Au3BiSe4 (I-42m) by optB88-vdW => computed band gap 0.00 eV
Cu2CdI4 (I-42m) by DFT-PBEsol => hole mass (harmonic mean over directions) 0.530 m_e, shear modulus (Hill average) 10.15 GPa, Young's modulus (Hill average) 26.30 GPa, elastic constant C11 32.08 GPa, elastic constant C12 20.83 GPa